r2SCAN predicts that Ir3YGe2 (No. 191) has an Im ε_inter at ħω = 3 eV of 9.0 and an Im ε_inter at ħω = 5 eV of 6.5.

r2SCAN predicts that WTi (No. 38) has an Im ε_inter at ħω = 3 eV of 17 and an Im ε_inter at ħω = 5 eV of 19.

r2SCAN gives Ga3ZnMg4 (No. 123) an Im ε_inter at ħω = 0.5 eV of 157, an Im ε_inter at ħω = 0.75 eV of 114, an Im ε_inter at ħω = 1 eV of 36, an Im ε_inter at ħω = 1.25 eV of 16, an Im ε_inter at ħω = 1.5 eV of 8.4 and an Im ε_inter at ħω = 2 eV of 3.4.

r2SCAN gives AuAgHf4 (No. 123) an Im ε_inter at ħω = 3 eV of 20 and an Im ε_inter at ħω = 5 eV of 6.7.

r2SCAN predicts that PdSr (No. 62) has an Im ε_inter at ħω = 0.5 eV of 50, an Im ε_inter at ħω = 0.75 eV of 41, an Im ε_inter at ħω = 1 eV of 33, an Im ε_inter at ħω = 1.25 eV of 25, an Im ε_inter at ħω = 1.5 eV of 16 and an Im ε_inter at ħω = 2 eV of 10.

r2SCAN predicts that CaY2CBi (No. 123) has an Im ε_inter at ħω = 0.5 eV of 19, an Im ε_inter at ħω = 0.75 eV of 13, an Im ε_inter at ħω = 1 eV of 16, an Im ε_inter at ħω = 1.25 eV of 7.0, an Im ε_inter at ħω = 1.5 eV of 8.0 and an Im ε_inter at ħω = 2 eV of 7.4.

r2SCAN gives Ga3ZnY2 (No. 69) an Im ε_inter at ħω = 0.5 eV of 43, an Im ε_inter at ħω = 0.75 eV of 18, an Im ε_inter at ħω = 1 eV of 14, an Im ε_inter at ħω = 1.25 eV of 13, an Im ε_inter at ħω = 1.5 eV of 19 and an Im ε_inter at ħω = 2 eV of 13.

r2SCAN gives Sc4NS2 (No. 65) an Im ε_inter at ħω = 0.5 eV of 36, an Im ε_inter at ħω = 0.75 eV of 30, an Im ε_inter at ħω = 1 eV of 30, an Im ε_inter at ħω = 1.25 eV of 18, an Im ε_inter at ħω = 1.5 eV of 15 and an Im ε_inter at ħω = 2 eV of 9.7.

r2SCAN predicts that GaAu3La4 (No. 25) has an Im ε_inter at ħω = 3 eV of 5.4 and an Im ε_inter at ħω = 5 eV of 7.7.

r2SCAN+rVV10 predicts that Bi3InLa (No. 11) has an Im ε_inter at ħω = 0.5 eV of 70, an Im ε_inter at ħω = 0.75 eV of 47, an Im ε_inter at ħω = 1 eV of 50, an Im ε_inter at ħω = 1.25 eV of 40, an Im ε_inter at ħω = 1.5 eV of 34 and an Im ε_inter at ħω = 2 eV of 28.

r2SCAN predicts that PdMg3Y4 (No. 123) has an Im ε_inter at ħω = 0.5 eV of 65, an Im ε_inter at ħω = 0.75 eV of 37, an Im ε_inter at ħω = 1 eV of 26, an Im ε_inter at ħω = 1.25 eV of 19, an Im ε_inter at ħω = 1.5 eV of 17 and an Im ε_inter at ħω = 2 eV of 13.

r2SCAN predicts that CaRh4As3 (P4/mmm) has an Im ε_inter at ħω = 3 eV of 11 and an Im ε_inter at ħω = 5 eV of 7.2.

r2SCAN predicts that Ga4IrRh3Ca2 (No. 115) has an Im ε_inter at ħω = 3 eV of 9.1 and an Im ε_inter at ħω = 5 eV of 4.5.

r2SCAN gives AlPd4Mg5 (No. 123) an Im ε_inter at ħω = 3 eV of 7.7 and an Im ε_inter at ħω = 5 eV of 3.6.

r2SCAN gives AlCo2FeC (No. 123) an Im ε_inter at ħω = 3 eV of 8.9 and an Im ε_inter at ħω = 5 eV of 9.0.

r2SCAN predicts that MoTiAs4 (No. 8) has an Im ε_inter at ħω = 0.5 eV of 25, an Im ε_inter at ħω = 0.75 eV of 17, an Im ε_inter at ħω = 1 eV of 15, an Im ε_inter at ħω = 1.25 eV of 17, an Im ε_inter at ħω = 1.5 eV of 21 and an Im ε_inter at ħω = 2 eV of 24.

r2SCAN predicts that Ti4Fe3Pd (P4/mmm) has an Im ε_inter at ħω = 3 eV of 18 and an Im ε_inter at ħω = 5 eV of 10.

r2SCAN gives BaSr4In2 (R-3m) an Im ε_inter at ħω = 0.5 eV of 43, an Im ε_inter at ħω = 0.75 eV of 25, an Im ε_inter at ħω = 1 eV of 22, an Im ε_inter at ħω = 1.25 eV of 21, an Im ε_inter at ħω = 1.5 eV of 18 and an Im ε_inter at ħω = 2 eV of 14.

r2SCAN predicts that GaInScY (No. 99) has an Im ε_inter at ħω = 0.5 eV of 20, an Im ε_inter at ħω = 0.75 eV of 26, an Im ε_inter at ħω = 1 eV of 39, an Im ε_inter at ħω = 1.25 eV of 39, an Im ε_inter at ħω = 1.5 eV of 29 and an Im ε_inter at ħω = 2 eV of 24.

r2SCAN gives Cu4RhZr (No. 216) an Im ε_inter at ħω = 0.5 eV of 63, an Im ε_inter at ħω = 0.75 eV of 49, an Im ε_inter at ħω = 1 eV of 37, an Im ε_inter at ħω = 1.25 eV of 44, an Im ε_inter at ħω = 1.5 eV of 20 and an Im ε_inter at ħω = 2 eV of 25.

r2SCAN gives Sn2Rh3Sc (No. 164) an Im ε_inter at ħω = 0.5 eV of 45, an Im ε_inter at ħω = 0.75 eV of 22, an Im ε_inter at ħω = 1 eV of 16, an Im ε_inter at ħω = 1.25 eV of 15, an Im ε_inter at ħω = 1.5 eV of 14 and an Im ε_inter at ħω = 2 eV of 13.

r2SCAN gives MgPt7Bi2P2 (I4/mmm) an Im ε_inter at ħω = 3 eV of 13 and an Im ε_inter at ħω = 5 eV of 6.1.

r2SCAN gives Pd2CuAg2 (C2/c) an Im ε_inter at ħω = 0.5 eV of 31, an Im ε_inter at ħω = 0.75 eV of 25, an Im ε_inter at ħω = 1 eV of 23, an Im ε_inter at ħω = 1.25 eV of 22, an Im ε_inter at ħω = 1.5 eV of 20 and an Im ε_inter at ħω = 2 eV of 17.

r2SCAN gives Ru (Fmm2) an Im ε_inter at ħω = 0.5 eV of 68, an Im ε_inter at ħω = 0.75 eV of 55, an Im ε_inter at ħω = 1 eV of 64, an Im ε_inter at ħω = 1.25 eV of 67, an Im ε_inter at ħω = 1.5 eV of 62 and an Im ε_inter at ħω = 2 eV of 62.